Calculated properties

crystal  symmetry  functional  result
Sc3Co2Ga7  P2/m  DFT (r2SCAN)  calculated energy band gap 0.00 eV
Fe2RhPt2  C2/m  DFT (r2SCAN)  EFG Vzz (Fe) -2.11 ×10²¹ V/m²; asymmetry parameter η of the Fe EFG tensor 0.56; EFG Vzz (Rh) -4.09 ×10²¹ V/m²; asymmetry parameter η of the Rh EFG tensor 0.91